LDA on r²SCAN+rVV10 geometries run on shorted Hf₀.₅Zr₀.₅O₂-based FeCAP (Pca21 phase, (111) orientation) with Ir(111) electrodes, 6 cation planes thick, ordered alloy, fcc Ir strained to fit the film, abrupt single-domain model, polarization counted from cubic fluorite, with 1/2 O removed and 1/2 N added for each outermost cation at its top interface, polarized away from the top interface (remark: not checked against measurements; includes any change in the interface's reconstruction) finished: energy change from the stoichiometric interface (relative to O2 and N2 at 0 K, uncorrected) = 2.48 eV per O replaced
LDA on r²SCAN+rVV10 geometries run on short-circuited W(110)/ZrO₂(001)/W(110) capacitor with a polar Pca2_1 film, thickness 8 cation planes, bcc W matched in-plane to the film, ideal abrupt single-domain model, P measured from the cubic fluorite reference, per outermost cation at the top interface 1/2 O taken out and 1/2 N put in, P directed at the top interface (remark: not checked against measurements; includes any change in the interface's reconstruction) finished: energy change from the stoichiometric interface (relative to O2 and N2 at 0 K, uncorrected) = 1.85 eV per O replaced
PBEsol with a finer k-mesh on r²SCAN+rVV10 geometries run on shorted FeCAP made of (001)-oriented Pca21 ZrO₂ and (111)-oriented, titanium-terminated TiN electrodes, 8 cation planes thick, rock-salt TiN strained to fit the film, abrupt single-domain model, polarization counted from cubic fluorite, with 1/2 O removed and 1/2 N added for each outermost cation at its top interface, polarized toward the top interface (remark: not checked against measurements; includes any change in the interface's reconstruction) finished: energy change from the stoichiometric interface (relative to O2 and N2 at 0 K, uncorrected) = 1.64 eV per O replaced